DFT results

* intermetallic Hf$_{2}$CoCuSn$_{2}$ [I-42d, No. 122]: r²SCAN theoretical density 10.44 g/cm³, energy above the lowest-energy combination of other phases -70 meV/atom, atomisation energy per atom 5.09 eV atom⁻¹
* hafnium niobium aluminum carbide (HfNb$_{3}$Al$_{2}$C$_{2}$) [P3m1, No. 156]: r²SCAN E$_{form}$ -0.64 eV atom⁻¹
* yttrium telluride (Y$_{2}$Te$_{5}$) [Cmcm, No. 63]: PBEsol theoretical density 6.76 g/cm³, energy above the lowest-energy combination of other phases -4 meV/atom, DOS(E$_{F}$) 0.18 per eV per atom
* Na$_{3}$BrCl$_{2}$ [P-3m1, No. 164]: HSE06 computed smallest direct band-gap energy E$_{g}$,dir 5.53 eV
* bismuth titanium niobium oxide (BiTiNbO$_{6}$) [P1, No. 1], (001)-oriented surface: r2SCAN+rVV10 (remark: a learned potential puts a cut that couldn't be used 0.21 J/m² lower) electron affinity χ from a semilocal functional 3.43 eV, ionization potential (semilocal DFT) 6.27 eV
* La$_{12}$Y$_{11}$ScO$_{24}$(O$_{2}$)$_{12}$ [Cm, No. 8]: HSE06 computed band gap including spin-orbit coupling 5.44 eV
* Th$_{4}$GeAs$_{3}$ (100) [Pm-3m, No. 221]: r²SCAN (remark: on the Th2GeAs side of (100), next to Ge and Th) E$_{a}$(N$_{2}$* dissociation, r2SCAN) 0.91 eV, r2SCAN N$_{2}$(g) dissociative chemisorption barrier 0.57 eV, r2SCAN dissociative adsorption energy of N$_{2}$ (adjacent fragments) -1.20 eV, E$_{TS}$(N$_{2}$ dissociation, r²SCAN) 0.566 eV
* intermetallic GdMgIn (11-20) [P-62m, No. 189]: r2SCAN+rVV10 γ$_{surf}$ 1.23 J/m²
* Cu$_{4}$Se$_{5}$S (201) [Pmmn, No. 59]: r²SCAN γ$_{surf}$ 0.32 J/m²
* Ag [Fm-3m], no spin: r2SCAN+rVV10 theoretical density 10.58 g/cm³, atomisation energy per atom 3.17 eV atom⁻¹, DOS(E$_{F}$) 0.255 per eV per atom [lab value: Ag (Fm-3m): density 10.5 g/cm³ (pure), cohesive energy 2.95 eV per atom (0 K)]
* Ca3Al3N5 [P-1]: r²SCAN elongation of the equilibrium crystal shape 1.3, flatness of the equilibrium crystal habit 1.12, surface area fraction of the dominant form on the equilibrium crystal shape 19 %, average surface energy γ$_{avg}$ of the Wulff particle 1.44 J/m², 5 nm particle formation energy -1.243 eV atom⁻¹, sphericity (Wulff construction) 0.92
* magnesite (magnesium carbonate), B$_{C}$: the study of a defect in HSE06 (with r2SCAN+rVV10's lattice and size correction) defect acceptor ionization energy E$_{A}$ − E$_{V}$ calculated with HSE06 1.53 eV, HSE06-calculated depth ΔE of the deepest defect level from the closer of E$_{c}$ and E$_{v}$ 1.53 eV
* Zr3SiO8 [I-42m]: derived from a search for surface states (r2SCAN) (remark: may differ on a face or cut of like energy) surface-to-bulk band gap ratio (semilocal DFT) 92 %
* ZnBeSe2 [I-42d]: an optimally tuned hybrid with spin-orbit coupling computed band gap 4.02 eV
* intermetallic Sc$_{4}$TlAl [P-6m2, No. 187]: r²SCAN bulk modulus 73 GPa
* SrZrGe$_{2}$O$_{7}$ [P2$_{1}$/c, No. 14]: r2SCAN+rVV10 (remark: with most of the surface rearranged) average surface energy γ$_{avg}$ of the Wulff particle 1.14 J/m², surface area fraction of the dominant form on the equilibrium crystal shape 28 %, flatness of the equilibrium crystal habit 1.14, elongation of the equilibrium crystal shape 1.16, sphericity (Wulff construction) 0.902, 5 nm particle formation energy -2.572 eV atom⁻¹
* NiAs-type nickel bismuthide (10-11) [P6$_{3}$/mmc, No. 194], no spin: r²SCAN workfunction 4.34 eV
* C54 titanium disilicide (111), slab: large: the study of adsorption in HSE06+D4 (starting from r2SCAN's structures) E$_{ads}$(O) from HSE06+D4 -0.99 eV
* ZnMnO3 [R-3]: r2SCAN+U+rVV10 V/N 9.7 Å³/atom
* o-trizirconium tetranitride, La$_{Zr}$: the study of a defect (r2SCAN, against HSE06's band edges) E$_{f}$(defect) at E$_{F}$ = (E$_{V}$ + E$_{C}$)/2 for the most favorable chemical potentials 2.13 eV
* intermetallic FeIr$_{5}$ [C2/m, No. 12]: revTPSS theoretical density 20.67 g/cm³, DOS(E$_{F}$) 0.85 per eV per atom
* intermetallic La$_{2}$Ni$_{2}$Ir [Immm, No. 71]: r2SCAN+rVV10 V/N 19.4 Å³/atom
* monoclinic Y$_{2}$MoO$_{6}$, Ag$_{i}$: r2SCAN, against HSE06's band edges donor ionization energy 0.69 eV, depth of the defect's deepest level from the nearer band edge 1.03 eV
* copper cadmium aluminum telluride (CuCdAlTe$_{3}$) [I-42d, No. 122], (105)-oriented surface: r2SCAN+rVV10 γ$_{surf}$ 0.50 J/m²
* Cu$_{2}$SiSeS$_{2}$ (100) [Imm2, No. 44]: r²SCAN ionization potential (IP) 5.39 eV
* W4B3 [Pc], (001) surface, slab: large: BEEF-vdW, on RPBE's structures BEEF-vdW-computed energy of adsorption for CO -1.72 eV
* Ag$_{2}$MgSiS$_{4}$ [Pc, No. 7], V$_{S}^{×}$: r2SCAN+rVV10 total magnetic moment change ΔM upon vacancy formation 0.00 μ_B
* NdCd [Pm-3m]: r²SCAN theoretical density 7.52 g/cm³, energy above the lowest-energy combination of other phases -36 meV/atom, DOS(E$_{F}$) 0.92 per eV per atom
* GaCrTeO6 [P42nm]: the spin-polarised Bethe-Salpeter equation (on G0W0's levels from HSE06) E$_{dd}$ (lowest exciton, BSE) 1.97 eV
* Sc$_{5}$AsS$_{4}$ (010) [Immm, No. 71]: r²SCAN (remark: on (010), next to Sc) r2SCAN dissociative adsorption energy of NH$_{3}$ (adjacent fragments) -0.10 eV
* yttrium ruthenium germanide (YRu$_{2}$Ge$_{2}$) [I4/mmm, No. 139]: r²SCAN minimum site-exchange energy of two unlike atoms 3.18 eV
* Cd$_{8}$Be$_{8}$O$_{15}$Se [C2, No. 5]: G0W0@r2SCAN, before the exciton computed QP gap E$_{g}$ (G₀W₀, no e–h interaction) 2.56 eV